Calculated properties

We ran r2SCAN ΔSCF on N on the Al site (NAl) in wurtzite aluminium nitride (P6₃mc) (charge +2, atom: N with 4 N at 1.57 to 1.58 Å, part of the defect) (remark: such values missed their lab check) and found that its core-level N 1s binding-energy shift (relative to the perfect crystal) is 8.59 eV, its initial-state part of the N 1s shift (relative to the perfect crystal) is 9.42 eV and its final-state (screening) part of the N 1s shift (relative to the perfect crystal) is -0.83 eV.
We ran r2SCAN ΔSCF on r2SCAN+rVV10 geometries on an N atom (bonded to 2 C, and to Si of the surface) of intact adsorbed pyridine on F–Si(100)(2×1) with one Si–F bond per dimer atom (coverage 0.85 per nm²) (remark: not checked against measurements; at best metastable, as a reacted form is lower; less sure, as electrons probably drifted into a level that the hole pulls down) and found that its core-level N 1s binding-energy shift (relative to N bonded to 2 C in gaseous pyridine) is 2.10 eV and its final-state (screening) part of the N 1s shift (relative to N bonded to 2 C in gaseous pyridine) is -2.19 eV.
When an N atom (bonded to 3 Si at 1.73 to 1.78 Å; 0.4 Å into the Si from the interface) in a stack of Si(001)–Si₂N₂O interface is calculated with HSE06 ΔSCF (remark: atoms' shifts narrowly missed their lab check; one small model of the interface; includes this model's interface dipole), the core-level N 1s binding-energy shift (relative to the mean line inside the amorphous Si2N2O) is -0.51 eV.
When an N atom (bonded to 3 Si at 1.69 to 1.97 Å; 2.0 Å from the defect's centre; 0.6 Å into the amorphous Si3N4 from the interface) at a Si dangling bond (backed by three N) (charge -1; 2.5 Å into the amorphous Si3N4 from the interface) in a stack of model structure 2 for Si₃N₄ capped with SiO₂ is calculated with r2SCAN ΔSCF on HSE06 geometries (remark: atoms' shifts narrowly missed their lab check; one small model of the interface), the core-level N 1s binding-energy shift (relative to the same atom without the defect) is -1.61 eV.
When a N interstitial complexed with an O interstitial (Nᵢ–Oᵢ) in 4H-carborundum (P6₃mc) (4H polytype, charge -1, on the C site with 4 Si at 1.88 to 1.90 Å, atom: N with 1 C at 1.42 Å and 2 Si at 1.68 to 1.74 Å, part of the defect) is calculated with r2SCAN ΔSCF (remark: such values missed their lab check), the core-level N 1s binding-energy shift (relative to N on C's site at charge +1) is -2.74 eV, the initial-state part of the N 1s shift (relative to N on C's site at charge +1) is -3.16 eV and the final-state (screening) part of the N 1s shift (relative to N on C's site at charge +1) is 0.42 eV.
When an N atom (bonded to 4 Ga at 1.94 to 1.96 Å; 5.9 Å into the Al0.25Ga0.75N from the interface at the N face (000-1) of Al0.25Ga0.75N) in a stack of Si₃N₄ on the polar planes of Al₀.₂₅Ga₀.₇₅N is calculated with PBEsol ΔSCF on HSE06 geometries (remark: atoms' shifts narrowly missed their lab check; one small model of the interface), the core-level N 1s binding-energy shift (relative to the mean line inside the Al0.25Ga0.75N) is 0.11 eV, the initial-state part of the N 1s shift (relative to the mean line inside the Al0.25Ga0.75N) is 0.25 eV and the final-state (screening) part of the N 1s shift (relative to the mean line inside the Al0.25Ga0.75N) is -0.14 eV.
When an N atom (bonded to 2 Si at 1.69 to 1.72 Å and 1 Ga at 1.91 Å; 0.9 Å into the amorphous Si3N4 from the interface) in a stack of Si3N4 on GaN(1-100) is calculated with r2SCAN ΔSCF on HSE06 geometries (remark: atoms' shifts narrowly missed their lab check; one small model of the interface; includes this model's interface dipole), the core-level N 1s binding-energy shift (relative to the mean line inside the GaN) is -0.78 eV.
When an N atom (in C2H6N; bonded to 2 C, and to Ti of the surface) of reacted Sn(NMe2)4 (split into C6H18N3Sn (on Ti) and C2H6N (on Ti)) on clean TiN(100) surface (coverage 0.86 per nm²) is calculated with PBEsol ΔSCF on r2SCAN+rVV10 geometries (remark: not checked against measurements; other products may be lower), the core-level N 1s binding-energy shift (relative to N bonded to 2 C and Sn in gaseous Sn(NMe2)4, after adding the adsorbate-free surface's work function) is -2.76 eV.
When an N atom (in a molecule with no bond to the surface; bonded to 2 C and Si; accepting an H bond from O) of intact adsorbed SiH3(NiPr2) on am-SiO₂ with a surface OH concentration of 4.1 per nm² (coverage 0.69 per nm²) is calculated with r2SCAN ΔSCF on r2SCAN+rVV10 geometries (remark: not checked against measurements; one small patch, and a learned potential made the glass; the surface is metastable, as it has a lower form; at best metastable, as a reacted form is lower), the core-level N 1s binding-energy shift (relative to N bonded to 2 C and Si in gaseous SiH3(NiPr2)) is 0.72 eV, the initial-state part of the N 1s shift (relative to N bonded to 2 C and Si in gaseous SiH3(NiPr2)) is 1.47 eV and the final-state (screening) part of the N 1s shift (relative to N bonded to 2 C and Si in gaseous SiH3(NiPr2)) is -0.75 eV.
We ran r2SCAN ΔSCF on HSE06 geometries on an N atom (bonded to 2 Al at 1.85 to 1.87 Å and 2 Ga at 1.91 to 1.98 Å; 0.9 Å into the Al0.25Ga0.75N from the interface at the N face (000-1) of Al0.25Ga0.75N) in a stack of SiO₂ on the polar planes of Al₀.₂₅Ga₀.₇₅N (remark: atoms' shifts narrowly missed their lab check; one small model of the interface) and found that its core-level N 1s binding-energy shift (relative to the mean line inside the Al0.25Ga0.75N) is -0.22 eV.
We ran r2SCAN ΔSCF on Si on the N site complexed with a N vacancy (SiN–VN) in beta-trisilicon tetranitride (charge 0, on the N site with 3 Si at 1.73 Å and the N site with 3 Si at 1.73 to 1.74 Å, atom: N with 3 Si at 1.72 to 1.73 Å, 4.9 Å from the defect) (remark: such values missed their lab check) and found that its core-level N 1s binding-energy shift (relative to the same site in the perfect crystal) is -0.14 eV, its core-level N 1s binding-energy shift (relative to the mean over N's sites in the perfect crystal) is -0.04 eV, its initial-state part of the N 1s shift (relative to the same site in the perfect crystal) is -0.17 eV and its final-state (screening) part of the N 1s shift (relative to the same site in the perfect crystal) is 0.03 eV.
We ran PBEsol ΔSCF on r2SCAN+rVV10 geometries on an N atom (bonded to 2 H and N) of intact adsorbed N2H4 on clean Si-Co-Si trilayer-terminated CoSi₂(111) (coverage 0.91 per nm²) (remark: not checked against measurements) and found that its core-level N 1s binding-energy shift (relative to N bonded to 2 H and N in gaseous N2H4, after adding the adsorbate-free surface's work function) is -1.00 eV.
We ran LAK ΔSCF on r2SCAN geometries on an N atom (bonded to 1 C at 1.32 Å, 2 Ti at 2.05 to 2.10 Å and 1 Hf at 2.28 Å; bonded to the added C; 1.2 Å outside the electrode's outer plane) at interstitial C (in the electrode's outer plane) in a stack of amorphous HfO2 between TiN(001) electrodes with 5.2 more O per nm² (remark: atoms' shifts narrowly missed their lab check; one small model of the interface; the stack has a lower, rebuilt form; includes a wider rearrangement of the stack; atoms move off their sites) and found that its core-level N 1s binding-energy shift (relative to the same atom without the defect) is 0.49 eV.
When an N atom (in C5H9N2, which has no bond to the surface; bonded to 3 C; one of 2 alike) of reacted 1,3-dimethylimidazol-2-ylidene (turned into C5H9N2 (with H from the slab, with no bond to the surface)) on H/Si₀.₅Ge₀.₅(100)-(2×1) with two H per dimer, one on each atom (coverage 0.82 per nm²) is calculated with r2SCAN ΔSCF on r2SCAN+rVV10 geometries (remark: not checked against measurements; one random arrangement of the alloy; other products may be lower; a charge-transfer final state, so the main line may lie higher), the core-level N 1s binding-energy shift (relative to N bonded to 3 C in gaseous IMe) is -0.90 eV and the final-state (screening) part of the N 1s shift (relative to N bonded to 3 C in gaseous IMe) is -2.20 eV.
We ran HSE06 ΔSCF on r2SCAN+rVV10 geometries on an N atom (bonded to 2 C and Zr; one of 2 alike) of intact adsorbed ZrCp(NMe2)3 on amorphous HfO2 with 6.7 OH per nm² (coverage 0.84 per nm²) (remark: not checked against measurements; one small patch, and a learned potential made the glass; a bond of the surface opens) and found that its core-level N 1s binding-energy shift (relative to N bonded to 2 C and Zr in gaseous ZrCp(NMe2)3) is -0.60 eV.
When an N atom (bonded to 2 H and C, and to Mo of the surface) of intact adsorbed BuNH2 on bare Mo(110) (coverage 0.89 per nm²) is calculated with RPBE ΔSCF on r2SCAN+rVV10 geometries (remark: not checked against measurements), the core-level N 1s binding-energy shift (relative to N bonded to 2 H and C in gaseous BuNH2, after adding the adsorbate-free surface's work function) is -0.30 eV.
When an N atom (bonded to 2 C and Zr, and to Al of the surface; one of 2 alike) of intact adsorbed ZrCp(NMe2)3 on pristine α-Al₂O₃(0001) (coverage 0.73 per nm²) is calculated with r2SCAN ΔSCF on r2SCAN+rVV10 geometries (remark: not checked against measurements; partly dissociated, with a bond stretched by over 18%; at best metastable, as a reacted form is lower), the core-level N 1s binding-energy shift (relative to N bonded to 2 C and Zr in gaseous ZrCp(NMe2)3) is 0.40 eV, the initial-state part of the N 1s shift (relative to N bonded to 2 C and Zr in gaseous ZrCp(NMe2)3) is 1.01 eV and the final-state (screening) part of the N 1s shift (relative to N bonded to 2 C and Zr in gaseous ZrCp(NMe2)3) is -0.61 eV.
When an N atom (in H4NSi3; bonded to 3 Si, and to 2 Ru of the surface) of reacted trisilylamine (split into H4NSi3 (on O and Ru) and 5 × H (on Ru)) on O(2×2)/Ru(0001) surface with hcp-site O at 1/4 ML coverage (coverage 0.99 per nm²) is calculated with PBEsol ΔSCF on r2SCAN+rVV10 geometries (remark: not checked against measurements; other products may be lower), the core-level N 1s binding-energy shift (relative to N bonded to 3 Si in gaseous SiH3(NSi2H6), after adding the adsorbate-free surface's work function) is -1.12 eV.
When an N atom (in C2H6N; bonded to 2 C, and to 2 Zn of the surface) of the adsorbed product of the step SiMe3(NMe2) → SiMe3* + NMe2* on clean wz-ZnO(10-10) surface (coverage 0.75 per nm²) is calculated with PBEsol ΔSCF on r2SCAN+rVV10 geometries (remark: not checked against measurements; the product may have lower forms), the core-level N 1s binding-energy shift (relative to N bonded to 2 C and Si in gaseous SiMe3(NMe2)) is -0.59 eV.
When an N atom (bonded to 2 C and Si) of intact adsorbed SiH3(NiPr2) on clean MgO(100) surface (coverage 0.71 per nm²) is calculated with PBEsol ΔSCF on r2SCAN+rVV10 geometries (remark: not checked against measurements), the core-level N 1s binding-energy shift (relative to N bonded to 2 C and Si in gaseous SiH3(NiPr2)) is -1.31 eV.
We ran HSE06 ΔSCF on r2SCAN+rVV10 geometries on an N atom (in C6H17N2OZr; bonded to 2 C and Zr) of the adsorbed product of the step O-Zr(NEtMe)3* + H2O → O-Zr(NEtMe)2(OH)* + HNEtMe (earlier: Zr(NEtMe)4 binds at O-H and loses NEtMe as HNEtMe) on am-InGaZnO₄ with a surface OH concentration of 6.9 per nm² (coverage 0.86 per nm²) (remark: not checked against measurements; one small patch, and a learned potential made the glass; the surface is metastable, as it has a lower form; the product may have lower forms) and found that its core-level N 1s binding-energy shift (relative to N bonded to 2 C and Zr in gaseous Zr(NEtMe)4) is -0.02 eV.
We ran r2SCAN ΔSCF on r2SCAN+rVV10 geometries on an N atom (bonded to 2 C and Ta, and to Rh of the surface; one of 3 alike) of intact adsorbed Ta(NMe2)5 on uncovered (111) face of rhodium (coverage 1.01 per nm²) (remark: not checked against measurements; at best metastable, as a reacted form is lower) and found that its core-level N 1s binding-energy shift (relative to N bonded to 2 C and Ta in gaseous Ta(NMe2)5, 1.45, 1.45 and 2.04 Å from its heavy neighbours, after adding the adsorbate-free surface's work function) is 0.71 eV, its initial-state part of the N 1s shift (relative to N bonded to 2 C and Ta in gaseous Ta(NMe2)5, 1.45, 1.45 and 2.04 Å from its heavy neighbours, after adding the adsorbate-free surface's work function) is 3.01 eV and its final-state (screening) part of the N 1s shift (relative to N bonded to 2 C and Ta in gaseous Ta(NMe2)5, 1.45, 1.45 and 2.04 Å from its heavy neighbours, after adding the adsorbate-free surface's work function) is -2.30 eV.
We ran PBEsol ΔSCF on HSE06 geometries on an N atom (bonded to 1 H at 1.02 Å and 3 Si at 1.79 to 1.88 Å; bonded to the added H; 2.0 Å into the amorphous Si3N4 from the interface) at interstitial H (charge +1; 1.5 Å into the amorphous Si3N4 from the interface) in a stack of Si(001)–Si₃N₄ interface (remark: atoms' shifts narrowly missed their lab check; one small model of the interface) and found that its core-level N 1s binding-energy shift (relative to the same atom without the defect) is 2.62 eV, its initial-state part of the N 1s shift (relative to the same atom without the defect) is 2.44 eV and its final-state (screening) part of the N 1s shift (relative to the same atom without the defect) is 0.18 eV.
When Sn replacing Ga complexed with a H interstitial (Sn_Ga–Hᵢ) in wurtzite gallium(III) nitride (P6₃mc) (charge 0, atom: N with 4 Ga at 1.92 to 1.97 Å, 2.3 Å from the defect) is calculated with HSE06 ΔSCF on r2SCAN geometries (remark: such values missed their lab check), the core-level N 1s binding-energy shift (relative to the perfect crystal) is -0.28 eV.